Computed values

With r2SCAN meta-GGA, we obtain for PbSnS<sub>2</sub> (010) (Amm2, no. 38) (d<sub>slab</sub> = 4.1 Å) an EA of 3.55 eV.
With DFT (PBE), we obtain for TaNb<sub>2</sub>C<sub>3</sub> (001) (Immm, no. 71) (d<sub>slab</sub> = 4.8 Å) a surface energy σ of 3.13 J/m².
Calculations on a neutral O vacancy in cubic BaZrO3 (Pm-3m) (40-atom cell, from the pure elements) with DFT (PBE) (remark: doubtful) yield a formation energy of 6.44 eV.
With DFT-LDA, we obtain for a Bi<sub>Te</sub> center (next to 3 W) in WHfS<sub>2</sub>Te<sub>2</sub> (P3m1, no. 156) (1 of 8 replaced) (remark: doubtful: it includes the strain energy of another functional's geometry) a substitution energy of 1.22 eV.
With MACE-MPA-0 (machine-learned potential), we obtain for TiWV2Ge8 (C222) a VRH shear modulus G of 102.4 GPa, an aggregate Young's modulus Y (VRH) of 251.1 GPa, a maximum phonon frequency at Γ (simulation cell) of 295.7 cm^-1, an enthalpy of mixing ΔH<sub>mix</sub> from the F222 end members TiVGe<sub>4</sub> and WVGe<sub>4</sub> of -3.913 meV atom⁻¹, an isotropic Poisson ratio (VRH) of 0.225 and a longitudinal wave velocity of the polycrystalline aggregate of 5.883 km/s.
With r2SCAN meta-GGA, we obtain for Hf substituting for Ta in YTaC2 (R-3m) (1 in 7) a substitution energy of -0.04 eV.
With DFT (PBEsol), we obtain for an O<sub>C</sub> center in WC (Immm, no. 71) (-1.5% biaxial strain in the (110) plane, 1/16 doping) a unit-cell parameter a of 3.026 Å, a cell length b of 3.155 Å, a c of 4.280 Å, an average nearest-neighbor distance at the 6-coordinate dopant site of 2.367 Å and a volume change per atom of 1.305 %.
With DFT (PBE), we obtain for RuIr<sub>2</sub> (0001) (P-3m1, no. 164) (d<sub>slab</sub> = 6.7 Å) a DOS within ~0.2 eV of E<sub>F</sub> of 1.310 states/eV per atom.
With MS2, we obtain for Ga4Al2As3P3 (P1) a hole eff. mass (directional harmonic avg.) of 0.290 m_e.
With DFT (PBE), we obtain for a V<sub>Ge</sub><sup>0</sup> center (site 4 of 6) in Sn<sub>5</sub>SiGe<sub>6</sub> (P3m1, no. 156) (36-site supercell) a net magnetic moment of the simulation cell (spin only) of 0.001 μ_B and a highest spin moment of any atom of 0.000 μ_B.
With GFN1-xTB (tight binding), we obtain for B substituting for C in Si3C (P-4m2) (1 in 8) a DOS within ~0.4 eV of E<sub>F</sub> of 0.195 states/eV per atom.
With r2SCAN meta-GGA, we obtain for a V<sub>O</sub><sup>0</sup> center (site 1 of 2) in CoTa<sub>2</sub>O<sub>6</sub> (P4<sub>2</sub>/mnm, no. 136) (36-site supercell) a net magnetic moment of the simulation cell (spin only) of 10 μ_B and a highest spin moment of any atom of 2.557 μ_B.
Calculations on In substituting for Hf in HfZrS2Se2 (P3m1) (under +2.4% of biaxial strain in the (0001) plane, 25% In) with r2SCAN+D3(BJ)-ATM (remark: doubtful) yield a net magnetic moment of the simulation cell (spin only) of 0.312 μ_B and a highest spin moment of any atom of 0.055 μ_B.
With PBE+D2, we obtain for Te substituting for P (next to 3 Li and 6 Mg) in MgLiP (P-62m) (11.1% Te) a theoretical highest occupied to lowest unoccupied eigenvalue gap of 0.000 eV.
Calculations on In<sub>8</sub>RuP<sub>6</sub>As<sub>3</sub> (Cm, no. 8) (dopants on mutually distant sites) with DFT (PBE) (remark: doubtful: it includes the strain energy of another functional's geometry) yield a defect pairing energy (negative when pairing is favourable) of -0.204 eV.
Calculations on a (001) film of AgCu (about 9 Å thick, with Ni for the outermost Ag) with optB86b-vdW (remark: doubtful: the average over energy may be far from the value at the Fermi level itself, and can even change the other way) yield a DOS within ~0.2 eV of E<sub>F</sub> of 0.877 states/eV per atom.
With DFT (PBE), we obtain for a Nb<sub>Ta</sub><sup>0</sup> center in Li<sub>2</sub>TaNbO<sub>6</sub> (R3, no. 146) (40-site supercell) a theoretical widest band gap in the vicinity of the Fermi level of 4.009 eV and a theoretical highest occupied to lowest unoccupied eigenvalue gap of 4.009 eV.
Calculations on wurtzite-derived ZnSiN<sub>2</sub> (100) (d<sub>slab</sub> = 10.5 Å) with DFT (PBEsol) yield an ionisation energy of 5.61 eV.
Calculations on CaSn<sub>3</sub>Se<sub>2</sub>S<sub>2</sub> (P4/mmm, no. 123) with DFT (PBEsol) yield a volume per atom of 24.8 A^3/atom.
With DFT (PBEsol), we obtain for a V<sub>Cu</sub><sup>0</sup> center in L11 PtCu (R-3m, no. 166) (32-site supercell, μ_Cu at the Cu-rich limit) (remark: doubtful: it includes the strain energy of another functional's geometry) a formation energy of 1.70 eV.
Calculations on a Sn<sub>In</sub> center in a sheet of InSe (1 of 16 replaced) with r2SCAN meta-GGA yield a work function of 4.50 eV.
Calculations on Zr<sub>4</sub>CN<sub>3</sub> (C2/m, no. 12) with DFT (PBEsol) yield a volume per atom of 12.0 A^3/atom.
With r2SCAN meta-GGA, we obtain for a N<sub>O</sub> center in Sc<sub>2</sub>O<sub>3</sub> (R-3c, no. 167) (1 of 24 replaced) a substitution energy of 5.60 eV.
Calculations on a C<sub>N</sub> center (site 2 of 3) in YSc<sub>4</sub>N<sub>5</sub> (R-3m, no. 166) (1 of 15 replaced) with DFT (PBE) (remark: doubtful) yield a net magnetic moment of the simulation cell (spin only) of 0.195 μ_B and a highest spin moment of any atom of 0.059 μ_B.